heavily Mn-doped 4H-SiC (P6_3mc) with 6.25% substitution on the Si sublattice (3.0×10²¹ cm⁻³), periodic array of neutral dopants, site beside 4 C (quasi-cubic), at the undoped r2SCAN lattice, site symmetry 3m / r²SCAN (remark: not checked against measurements; another form is close in energy, and other methods may prefer it) / average Mn nearest-neighbor distance 1.959 Å / distance from Mn to its closest neighboring atom 1.955 Å / longest bond distance from Mn to its first coordination shell 1.970 Å / off-centre displacement of manganese 0.02 Å / total magnetic moment per dopant 3 μB / mean nearest-neighbour distance at the substitution site in the pristine host 1.885 Å